First-principles data

Ca1 Cr6 S8 (space group R-3); r2SCAN; modulus of rigidity (G): 31.0 GPa; modulus of elasticity: 78.7 GPa; transverse contraction ratio: 0.27; calculated density: 3.68 g/cm3; K: 54.5 GPa; universal elastic anisotropy index: 1.1
Na3VSiO4(BO3) (space group P21/m); r2SCAN+U shifted to the HSE06 gap; E$_{onset}$ (direct absorption, α = 1/μm): 3.20 eV; computed absorption onset relative to the band gap: 0.10 eV; E$_{onset}$ (direct absorption, α = 10/μm): 4.70 eV; absorption coefficient at 589 nm from direct transitions: 0.00 per μm; limiting efficiency of a 0.5-micrometre-thick solar cell based on the direct absorption spectrum: 1.2 %